PBEsol+SOC gives ScSbFe$_{2}$O$_{6}$ (R3, no. 146) (remark: not the ground state) a magnetic moment per atom of 0.8 μ_B/atom.
r2SCAN+D3(BJ) predicts that NaVOCl4 (C2) has a wavenumber of the lowest-lying optical phonon at the Brillouin zone centre (negative if imaginary) of 13.30 1/cm, a mean high-frequency relative permittivity of 4.169 and a n$_{∞}$ (orientational average) of 2.042.